TiN (space group #225), freestanding 0.64-nm-thick (100)-oriented thin film, 3-atomic-layer slab, ordered N adsorption on the top side at a coverage of 5.6 × 10¹⁴ atoms/cm² by r2SCAN (remark: the adsorbed layer is unstable against desorbing as molecules) => electronic density of states D(E_F) per atom of the conducting material 0.382 states/(eV atom)
a-TiO2 with a surface OH coverage of 4.1 per nm², reaction O-H* + Ru(EtCp)2 → O-Ru(EtCp)* + EtCpH (Ru(EtCp)2 = bis(ethylcyclopentadienyl)ruthenium) at a full inhibitor layer of acetylacetone (enol) (bound by Hacac + OH* → C5H7O2* + H2O; 2.0 per nm²), lateral cell area 1.46 nm², under 10 Pa of gas by transition-state theory on HSE06-D3(BJ)//r²SCAN+rVV10 (remark: not checked against measurements; from a constrained structure, not a true saddle; one patch of a glass that a learned potential made; with estimated vibrations) => Arrhenius E_a of the reaction from the adsorbed state at 250 °C 3.33 eV, common logarithm of the forward reaction rate coefficient (per second, from the adsorbed state) at 250 °C -19.4, log10(k_rev/s⁻¹) at 250 °C 2.9, log10 of the reactive sticking coefficient at 250 °C -26.3
α-cristobalite SiO2(101) with 4.9 single silanols per nm², Hf atom (bonded to 4 Cl, and to 2 O of the surface) of intact adsorbed HfCl4, coverage 0.61 per nm² by PBEsol ΔSCF on r²SCAN+rVV10 geometries (remark: not checked against measurements; less sure for a transition metal in a compound) => Hf 4f7/2 core-level shift with respect to Hf bound to 4 Cl atoms in gaseous HfCl4 -0.88 eV
β-Ga2O3, Ga_i, charge state +3, at the Ga site coordinated by 6 O at 1.94–2.08 Å by r2SCAN (remark: such values missed their lab check, which had only other elements) => initial-state shift in Ga 2p core-electron binding energy (ΔCEBE) from its perfect-crystal value, for a single atom 1.4 Å from the defect center 2.13 eV, initial-state shift in Ga 2p core-electron binding energy (ΔCEBE) from its perfect-crystal value, for a single atom 1.5 Å from the defect center 1.76 eV, ΔE_B(Ga 2p) relative to the perfect crystal (initial state, mean of 2 atoms 3.4 Å from the defect centre) 1.00 eV, initial-state shift in Ga 2p core-electron binding energy (ΔCEBE) from its perfect-crystal value, for a single atom 3.6 Å from the defect center 0.91 eV, initial-state shift in Ga 2p core-electron binding energy (ΔCEBE) from its perfect-crystal value, for a single atom 3.7 Å from the defect center 1.50 eV, ΔE_B(Ga 2p) relative to the perfect crystal (initial state, mean of 2 atoms 3.8 Å from the defect centre) 1.33 eV
one Ru adatom on 0.25 ML I/Rh(111) by PBEsol (remark: the same calculation in r2SCAN+rVV10 missed its lab check on metal adatoms; functionals disagree on its spin; the added element's arrangement is assumed; one such structure, met by chance) => adsorption energy from the free atom, once it has entered or rearranged the surface -5.579 eV
InCuY (space group #189), r²SCAN geometry by r2SCAN => product of bulk resistivity and electron mean free path for current along a, with constant mean free path 37.8 ×10⁻¹⁶ Ω m², (ρ₀λ)_c, constant mean free path 9.86 ×10⁻¹⁶ Ω m², ρ×λ figure of merit (constant mean free path, from the isotropic average of the conductivity tensor) 19.4 ×10⁻¹⁶ Ω m²
O adsorbed on clean Pt(111), coverage 3.7 nm⁻², removal of one surface atom as Pt(g), 0.80 nm² surface cell by r²SCAN+rVV10 (remark: not checked against measurements; an upper bound) => E_rem, lowest value among the sites found, any ligands sourced from the surface 7.09 eV
a-Al2O3 with a surface OH coverage of 7.2 per nm², dicarbonyl(cyclopentadienyl)(ethyl)ruthenium adsorbed, 1.11 nm² supercell by r²SCAN+rVV10 (remark: includes a surface proton's move; one patch of a glass that a learned potential made; the slab has a lower form) => nearest-neighbor distance from the molecule's O to surface Al 2.22 Å, net Bader charge on the adsorbed molecule 0.01 e
transition state of the gas-phase reaction Ru(C6H6) + Si(OH)4 → RuH(OSi(OH)3)(C6H6), singlet path; second reactant: a molecular model of a silanol, in a model with no Si-H; surface modeled: silica by ωB97X-D3(BJ) (remark: another of the model's groups binds in the highest saddle, which may lie too low) => absolute value of the imaginary frequency 1158 1/cm, r(Ru–O) for the extra bond linking the two reactants 2.26 Å, Mayer bond index of the additional Ru–O bond joining the two reactants 0.27, Hirshfeld charge of the first reactant fragment 0.13 e
aqueous Si–N cleavage in a silicon nitride cluster model (ring SiF2NH(SiH2NH)2, site SiF2-NH, etching species OH⁻), 3 additional explicit water molecules, 1 M etchant, associative mechanism by ωB97M-V/SMD//B3LYP-D4 (remark: this method missed its lab check) => electronic energy of the post-reactive complex measured from the reactants at infinite separation -169.3 kJ/mol
thermal-mode ALD of NiSi2, step 1 Ni(CO)4, step 2 Si2H6, on the Si-terminated NiSi2(111) growth surface, doses: 10 Pa for 2 s then 100 Pa for 10 s, with 5 s purges by a mean-field microkinetic model on r²SCAN+rVV10//rev-vdW-DF2 (worse than guessing on published processes) (remark: this model missed its lab check; growth from the precursor alone may be false; the model has no sink for the precursor's carbon, so any that stays limits growth; no sign that the precursor is stable) => upper edge of the ALD window within the scanned range of 50 to 400 °C 325 °C
(100)-oriented silicon with a bare surface of tilted dimers in p(2×2) periodicity, etch step ClF3(g) → ClF (near the surface, with no covalent bond to it) + 2 F (each on 1 Si) (ClF3 breaking its Cl-F bond), 1.18 nm² surface cell by r²SCAN+rVV10 (remark: not checked against measurements; no saddle was found) => activation energy relative to the start of the reaction path 0.00 eV
isolated neutral Lu–Ir atom pair, energy: CM frame, scattering: classical, potential: repulsive part, state: lowest found by scalar-relativistic r²SCAN (remark: not checked against measurements) => transport cross section at 100 eV 4.98 Å², transport cross section at 300 eV 3.44 Å², transport cross section at 1000 eV 2.12 Å², transport cross section at 3000 eV 1.26 Å²
gas-phase dissociation Si(OH)(OEt) → Si(OEt) + OH by CCSD(T)//ωB97X-D3(BJ) (remark: not checked against measurements) => BDE(0 K) 5.33 eV
gas-phase reaction InCl2(OEt) → InCl(OEt) + Cl by a collision-limit estimate on ωB97M(2)//PBE0-D3(BJ) (remark: not checked against measurements) => log10 of the upper limit to the high-pressure-limit rate constant (s⁻¹) at 200 °C -23.3, log10 of the upper limit to the high-pressure-limit rate constant (s⁻¹) at 300 °C -16.3, log10 of the upper limit to the high-pressure-limit rate constant (s⁻¹) at 400 °C -11.4
bare Ru(0001) slab, reaction [C6H17N2Si]* + Ru(PhEt)(Et-chd) → [C6H17N2Si]Ru(PhEt)* + Et-chd (Ru(PhEt)(Et-chd) = (1-ethyl-1,4-cyclohexadiene)(ethylbenzene)ruthenium) at a full inhibitor layer of bis(dimethylamino)dimethylsilane (bound by SiMe2(NMe2)2 → SiC6H17N2* + ½ H2; 1.9 per nm²), 1.57 nm² supercell by rev-vdW-DF2//r²SCAN+rVV10 (remark: not checked against measurements; from a constrained structure, not a true saddle) => energy of the transition state with respect to the separated reactants 2.33 eV, transition-state energy relative to the adsorbed state 3.01 eV
surface-bound SiBrI3 on silicon-terminated C54-TiSi2(111) by RPBE//rev-vdW-DF2 (remark: the same calculation in rev-vdW-DF2 missed its lab check) => adsorption energy E_ads (negative = bound) 0.38 eV, formation energy (gas-phase reference states: HBr, SiH4, HI, H2) -2.01 eV
BO(ads) on RhAl(110) with Al/Rh termination by RPBE//rev-vdW-DF2 (remark: the same calculation in rev-vdW-DF2 missed its lab check) => formation energy relative to BH3(g), H2O(g) and H2(g) -1.73 eV
amorphous InGaZnO4 with a low mass density of 5.24 g cm⁻³, Zn atom (bonded to 4 O; 3.01 Å from the defect) at interstitial H (charge -1; as H on metal; nearest metals In at 1.8 Å, In at 1.9 Å, Zn at 2.8 Å, Zn at 3.0 Å and Zn at 3.3 Å) by r2SCAN (remark: not checked against measurements; a learned potential made the glass; usually not the lowest form at this charge; includes a lasting rearrangement of the glass; without the cell's charged background, about 0.2 eV higher per unit of positive charge; with the core hole its sign may differ) => initial-state Zn 1s core-level shift (CLS) from the mean Zn binding energy in the defect-free film 0.30 eV, initial-state Zn 1s core-level binding energy shift relative to the same atom in the defect-free structure -0.05 eV
dissociation of gaseous RhCl(NH2)⁻ into RhCl and NH2⁻ by ωB97M-V//ωB97X-D3(BJ) (remark: not checked against measurements) => reaction energy for dissociation at 0 K 4.11 eV
reaction Al(CH3)(Cp)* → Al(CH3)* + (Cp)* on Al/Ir-terminated IrAl(110) by rev-vdW-DF2 (remark: this method puts whole depositions too far uphill) => reaction energy at infinite separation of the adsorbed species 0.14 eV
ion-pair production in the gas phase (e + Al(OAc)2 → Al(OAc)⁺ + OAc⁻ + e) by B2GP-PLYP-D3(BJ)//ωB97X-D3(BJ) (remark: not checked against measurements) => minimum energy thermochemically required for the reaction at 0 K 8.52 eV
AlH(acac)* → AlH* + acac* on Ir(111), acac: acetylacetonate by harmonic transition-state theory on rev-vdW-DF2 (remark: this method missed its lab check on barriers; the barrier may be far too high, as the path may not begin at the reactant's lowest pose; DFT didn't follow the whole path) => base-10 logarithm of the forward reaction rate constant in s⁻¹ at 200 °C -8.1, base-10 logarithm of the forward reaction rate constant in s⁻¹ at 300 °C -4.5, base-10 logarithm of the forward reaction rate constant in s⁻¹ at 400 °C -1.9, log10 of the reverse reaction rate per site in s⁻¹ at unit coverages and 300 °C 10.3
non-crystalline Si3N4 with 4.3 surface NH2 and 4.3 surface NH per square nanometer, reaction N-H* + Ru(EtCp)(dmpd) → N-Ru(EtCp)* + Hdmpd (Ru(EtCp)(dmpd) = (2,4-dimethylpentadienyl)(ethylcyclopentadienyl)ruthenium) at a full inhibitor layer of acetylacetone (enol) (bound by Hacac + NH2* → C5H7O2* + NH3; 3.4 per nm²), 1.16 nm² supercell by rev-vdW-DF2//r²SCAN+rVV10 (remark: not checked against measurements; from a constrained structure, not a true saddle; its edge-sharing tetrahedra may be unusually reactive; one patch of a glass that a learned potential made; other bonds change too; the slab has a lower form) => energy of the transition state with respect to the separated reactants 5.41 eV, transition-state energy relative to the adsorbed state 6.06 eV, shift of the transition-state energy by the inhibitor, inhibited less uninhibited surface, each at its best site 5.00 eV
isolated neutral S–Sb atom pair, lowest state found, E(AB) − E(A) − E(B) by scalar-relativistic PBE0 (remark: not checked against measurements) => two-body interaction energy at 1.2 Å separation 60.42 eV, two-body interaction energy at 1.3 Å separation 39.74 eV, two-body interaction energy at 1.4 Å separation 25.12 eV, two-body interaction energy at 1.5 Å separation 14.88 eV, two-body interaction energy at 1.6 Å separation 7.858 eV, two-body interaction energy at 1.8 Å separation 0.113 eV
HfSiO4 (space group #141), V_O, charge +1, spin 1/2, about Cs symmetry, nucleus: O with 1 Si at 1.63 Å and 2 Hf at 2.14 to 2.22 Å, 3.47 Å from the atom with the most spin, mean of 2 alike by PBEsol on HSE06 geometries (remark: this charge is never the stable one) => isotropic ¹⁷O HFCC -5.21 MHz, ¹⁷O axial hyperfine parameter b with A∥ = a + 2b -2.60 MHz, oxygen-17 quadrupole coupling constant (QCC) -2.25 MHz, Voronoi atomic spin population ρ 0.028 electrons
zinc-blende GeSi (space group #216), H_i by HSE06 => maximum stable charge state, q_max 1 e, lower limit of the stable charge states -1 e
otherwise clean Al0.5Ga0.5As(110), reaction H* + H* → H2(g) (recombinative desorption) at two bonded surface atoms (Ga-H and As-H), 1.36 nm² cell by r²SCAN+rVV10 (remark: one random arrangement of the alloy) => Bader charge of the reacting As atom at the transition state -0.55 e, Bader charge of the reacting Ga atom at the transition state 0.80 e
zinc- and silicon-codoped wurtzite AlN, with 8.33% and 8.33% of cation sites occupied, respectively, (0001) growth plane, 0% biaxial strain, disorder represented by a single quasi-random Al40Zn4Si4N48 supercell by r2SCAN (remark: the same calculation in r2SCAN+rVV10 missed its lab check) => electromechanical coupling coefficient k_t² 5.3 %
Ni2SrGe (space group #194), r²SCAN geometry by PBEsol => ballistic conductance per unit area across the (0001) plane 0.216 ×10¹⁵ S/m², ballistic conductance per unit area across the (10-10) plane 0.885 ×10¹⁵ S/m², ballistic conductance per unit area across the (11-20) plane 0.867 ×10¹⁵ S/m², ballistic conductance per unit area across the (10-11) plane 0.841 ×10¹⁵ S/m²
bare Cu(111), reaction C6H6N* + H2 → aniline + H* at a full inhibitor layer of aniline (bound by aniline → C6H6N* + ½ H2; 5.4 per nm²), 1.48 nm² cell by r²SCAN+rVV10 (remark: this method missed its lab check on layers' densities and losses; a higher saddle may lie on the way) => energy of the transition state with respect to the separated reactants 0.55 eV, largest step barrier relative to a minimum on the path 0.50 eV
gas-phase dissociative ionization e⁻ + Ta(NMe2) → Ta⁺ + NMe2 + 2 e⁻ by PBE0-D3(BJ)//ωB97X-D3(BJ) (remark: not checked against measurements; an atom's spin-orbit lowering may be too small) => minimum energy thermochemically required for the reaction at 0 K 10.97 eV